According to DFT (r2SCAN), SrPd9Sb2 (space group I4_1/amd) has a ρλ figure of merit along the worst transport axis of 32.4 ×10⁻¹⁶ Ω m².

At the DFT (r2SCAN) level, La2Au3InGe4 (space group P-4m2) shows a ρλ figure of merit along the worst transport axis of 54.6 ×10⁻¹⁶ Ω m².

According to DFT (r2SCAN), YPd6Ge4 (space group P-6m2) has a ρλ figure of merit along the worst transport axis of 28.9 ×10⁻¹⁶ Ω m².

At the DFT (r2SCAN) level, Ti3AuAl2 (space group Cmmm) shows a ρλ figure of merit along the worst transport axis of 46.5 ×10⁻¹⁶ Ω m².